* amorphous In-Ga-Zn oxide (In:Ga:Zn = 1:1:2), O atom (bonded to 1 In, 1 Ga and 2 Zn; 3.35 Å from the defect) at an O vacancy holding one H (charge +1; as H on metal; the missing O was bonded to 2 In and 2 Zn; nearest metals In at 1.9 Å, Zn at 2.5 Å, In at 2.6 Å, Zn at 3.0 Å and Zn at 3.4 Å): HSE06 on r²SCAN geometries (remark: such values missed their lab check; a learned potential made the glass) C_Q(¹⁷O) 4.44 MHz
* gaseous SiMe(OSiH3)⁺, doublet, cation of: methyl(siloxo)silicon: ωB97X-D3(BJ) E_ZPE 1.808 eV
* C2H6* → C2H5* + H* on the Mo/N-terminated β-Mo2N(001) surface: harmonic transition-state theory on r²SCAN+rVV10//rev-vdW-DF2 (remark: the same calculation in rev-vdW-DF2 missed its lab check on barriers) base-10 logarithm of the forward reaction rate constant in s⁻¹ at 200 °C 5.5, base-10 logarithm of the forward reaction rate constant in s⁻¹ at 300 °C 6.6, base-10 logarithm of the forward reaction rate constant in s⁻¹ at 400 °C 7.4, 300 °C reverse rate constant per site at unit coverages, log10(k/s⁻¹) 5.4, base-10 logarithm of the reactive sticking coefficient at 300 °C -4.5
* gaseous CuCl(CO), name: carbonylchlorocopper: binary-encounter-Bethe (BEB) theory on Hartree-Fock orbitals with an ωB97M-V threshold (remark: not checked against measurements; Hartree-Fock's electronic state may differ from DFT's) 12 eV total electron ionisation (EI) cross-section 0.517 Å², 15 eV total electron ionisation (EI) cross-section 1.46 Å², 20 eV total electron ionisation (EI) cross-section 2.96 Å², 30 eV total electron ionisation (EI) cross-section 5.40 Å², 50 eV total electron ionisation (EI) cross-section 7.73 Å², 70 eV total electron ionisation (EI) cross-section 8.48 Å²
* a-HfO2 with a surface OH coverage of 6.7 per nm², reaction [C2H5O]* + MoCl5 → Cl* + [C2H5O]MoCl4 at a full inhibitor layer of ethanol (bound by EtOH + OH* → C2H5O* + H2O; 5.9 per nm²), lateral cell area: 1.19 nm²: optB88-vdW//r²SCAN+rVV10 (remark: not checked against measurements; an unconfirmed saddle; one patch of a glass that a learned potential made) apparent activation energy relative to the separated reactants 0.30 eV, activation energy Ea referenced to the adsorbed state 1.21 eV
* low-density amorphous InGaZnO4 (5.53 g/cm³), O atom (bonded to 2 In, 1 Ga and 1 Zn at 1.85 to 2.24 Å), defect-free, melt-quenched sample 7: r²SCAN with semicore states (remark: such values missed their lab check; a learned potential made the glass) C_Q(¹⁷O) 3.45 MHz
* gas-phase reaction Ir(acac)(cod) → Ir(cod) + acac, acac: acetylacetonato, cod: 1,5-cyclooctadiene: ωB97M(2)//PBE0-D3(BJ) (remark: not checked against measurements) BDE_298 514.7 kJ/mol
* second transition state in the aqueous cleavage of the Si-C bond of Si(OSiH3)3-CH3 (a cluster model of a low-k organosilicate) by HF with H3O⁺, 3 further explicit waters, etchant at 1 mol/L, its parts already together, associative path; at this point: Si-C breaks and H transfer: B3LYP-D4/C-PCM distance between the central Si and the leaving C 2.035 Å, imaginary frequency magnitude 1256 cm-1
* bare cubic TaN(100), distorted, O atom (bonded to O, and to Ta of the surface; one of 2 alike) of intact adsorbed O2, coverage 0.65 per nm²: RPBE ΔSCF on r²SCAN+rVV10 geometries (remark: its lab check passed, but had no case like this; the thin slab distorts; the surface is metastable, as it has a lower form; the slab is probably too thin, so it may be 0.4 eV off; at best metastable, as a reacted form is lower) O 1s core-level binding energy relative to EF (calibrated against one experimental peak) 530.87 eV
* gaseous BMe2(OAc), name: (acetato)dimethylborane: CCSD(T)//ωB97X-D3(BJ) (remark: not checked against measurements) vertical IE 10.83 eV, adiabatic ionization energy (AIE) 9.60 eV
* amorphous Si3N4 with 4.3×10¹⁴ cm⁻² NH2 and 4.3×10¹⁴ cm⁻² NH, reaction N-H* + MoO2Cl2 → N-MoO2Cl* + HCl at a full inhibitor layer of methanesulfonic acid (bound by MeSO3H + NH2* → CH3SO3* + NH3; 3.4 per nm²), 1.16 nm² slab cell, gas phase at 10 Pa: transition-state theory on rev-vdW-DF2//r²SCAN+rVV10 (remark: not checked against measurements; its edge-sharing tetrahedra may be unusually reactive; one patch of a glass that a learned potential made; the slab has a lower form; with estimated vibrations) kB T² d ln k/dT for the reaction from the adsorbed state at 400 °C 1.76 eV, log10[k(400 °C)/s⁻¹] for the adsorbed precursor state reacting 0.1, log10 of the reverse rate constant in s⁻¹ at 400 °C 5.7, log10 of the reaction probability at 400 °C -13.3
* the reaction HCO* → CH* + O* on W(110): rev-vdW-DF2 (remark: this method missed its lab check) energy barrier for the surface reaction from the adsorbed initial state 0.18 eV
* (001)-oriented anatase TiO2 after surface hydroxylation (4.7 × 10¹⁴ terminal OH groups/cm²), surface O atom (bonded to Ti, and to Ti of the adsorbate; 0.3 Å above the adsorbate-free surface's top heavy atom) beside the adsorbed product of the step O-Ti(OiPr)3* + H2O → O-Ti(OH)(OiPr)2* + iPrOH (earlier: Ti(OiPr)4 binds at O-H and loses OiPr as iPrOH), areal coverage of 0.78 per square nanometer: r²SCAN ΔSCF on r²SCAN+rVV10 geometries (remark: its lab check passed, but had no case like this; the real surface's full reconstruction is left out; the product may have lower forms) O 1s core ionization energy (relative to the vacuum level of the surface with no adsorbate, calibrated using one experimental peak) 535.43 eV, ΔBE(O 1s) vs. the substrate peak -0.23 eV, initial-state contribution to the O 1s core-level shift relative to the substrate peak -0.46 eV, O 1s final-state shift vs. the substrate line 0.23 eV
* bare CoSi2(111), ending in a Si-Co-Si trilayer, surface Si atom (bonded to 3 Co, and to N of the adsorbate; 0.2 Å above the adsorbate-free surface's top heavy atom) beside intact adsorbed NH, coverage 0.91 per nm²: r²SCAN on r²SCAN+rVV10 geometries (remark: a bond of the surface opens) net Bader charge of the silicon atom in the ground state 0.75 e, Bader charge of Si with the core hole (hole charge included) 0.10 e
* bare NiAl(110), surface Ni atom (bonded to 6 Al and 4 Ni, and to Si of the adsorbate; 0.2 Å below the adsorbate-free surface's top heavy atom) beside reacted SiI4 (split into Si (on Al and Ni) and 4 × I (on Al and Ni)), coverage 1.08 per nm²: r²SCAN ΔSCF on r²SCAN+rVV10 geometries (remark: its lab check passed, but had no case like this; other products may be lower) Ni 2p3/2 core-level binding energy relative to EF (calibrated against one experimental peak) 853.07 eV, ΔBE(Ni 2p3/2) vs. the substrate peak 0.20 eV, initial-state contribution to the Ni 2p3/2 core-level shift relative to the substrate peak 0.26 eV, Ni 2p3/2 final-state shift vs. the substrate line -0.06 eV
* the gas-phase reaction [GaH2I]2 → 2 GaH2I: CCSD(T)//PBE0-D3(BJ) (remark: not checked against measurements) reaction enthalpy for dissociation at 298 K 94.4 kJ/mol
* a 5-atom W cluster on TiN(111), with a full layer of O in the places of the next N, unreacted with the surface: r²SCAN+rVV10 (remark: this method missed its lab check; an idealized termination) energy of the heaped or upright form less the flat-lying form -1.16 eV
* the aqueous cleavage of the Si-O bond of Si(CH2NH2)(OH)2-OSiH3 (a cluster model of a low-k film or a silane's monolayer) by acid hydrolysis with H3O⁺, 3 further explicit waters, etchant at 1 mol/L, associative path: PBE0-D3(BJ)/SMD//B3LYP-D4 (remark: this method missed its lab check; the change with temperature is unreliable) log10 of the Eyring rate constant per bond (s⁻¹) at 80 °C and 1 M etchant 2.4, log10 of the Eyring rate constant per bond (s⁻¹) at 160 °C and 1 M etchant 4.0
* reaction WF3(OH)(g) + e⁻ → WF3⁺(g) + OH(g) + 2e⁻: PBE0-D3(BJ)//ωB97X-D3(BJ) (remark: not checked against measurements; a ground state's spin is unsure) thermochemical reaction threshold ΔE(0 K) 12.88 eV
* gaseous MoCl2Br3, name: tribromodichloromolybdenum: r²SCAN-D4//ωB97X-D3(BJ) (remark: not checked against measurements) vertical IE 8.62 eV, electron affinity at the fixed neutral geometry 3.26 eV, electron affinity (adiabatic) 3.97 eV, VDE of the anion 3.88 eV
* 2×1 dimer-reconstructed (100) face of Si0.5Ge0.5, with one Cl bonded to each dimer atom, once it has adsorbed 19.6 × 10¹⁴ O cm⁻², lateral cell area of 1.23 nm²: r²SCAN+rVV10 (remark: a rebuilt layer, which a real surface needn't reach; from a provisional projection; one random arrangement of the alloy) average back-bond ICOHP to Ge before surface modification (bonds that stay intact, surface Ge that receives 1 added O) -5.13 eV, post-modification mean ICOHP of surviving Ge-Ge back bonds at surface Ge bonded to 1 added O -3.58 eV
* regular Al-O bond near the interface of Al2O3 on Ga-terminated GaAs(001), 1.2 Å into the amorphous Al2O3 from interface 1, the upper cation-terminated (001) face of GaAs against Al2O3, total charge 0, reaction: Al-O + H2 → Al-H + H-O: r2SCAN (remark: one path at one site in one model; not checked against measurements) energy barrier from the initial state to the transition state 0.77 eV, barrier height for the reverse reaction 0.24 eV, reaction energy ΔEr (EFS − EIS) 0.53 eV
* tetragonal (P42/nmc) HfO2 with Ce on 25% of the cation sites, stress-free, one quasi-random Hf24Ce8O64 cell: r2SCAN (remark: the tetragonal cell is distorted, and is tetragonal only on average) shortest pseudocubic lattice parameter 5.164 Å, median of the three pseudocubic lattice parameters 5.182 Å, longest pseudocubic axis 5.309 Å
* IrYSi [Pnma], r2SCAN-relaxed structure, b < a < c: LAK ρ₀λ product along a (constant mean free path approximation) 41.0 ×10⁻¹⁶ Ω m², ρ₀λ product along b (constant mean free path approximation) 22.0 ×10⁻¹⁶ Ω m², c-axis ρ₀λ figure of merit in the constant-mean-free-path approximation 31.3 ×10⁻¹⁶ Ω m², ratio λ/⟨σ⟩ of mean free path to direction-averaged conductivity (constant λ) 29.5 ×10⁻¹⁶ Ω m²